DFT results

r²SCAN run on 3C-SiC (space group F-43m), interstitial Ag (remark: this charge state isn't settled) finished: distance from the Ag atom to its nearest neighbour, C (charge +2) = 1.99 Å
DD-RSH-CAM run on diamond (C), Ag_C finished: distance from the Ag atom to its nearest neighbour, C (charge -1) = 1.88 Å, displacement of the Ag atom from the lattice site (charge -1) = 0.08 Å, distance from the Ag atom to its nearest neighbour, C (charge -2) = 1.89 Å, displacement of the Ag atom from the lattice site (charge -2) = 0.05 Å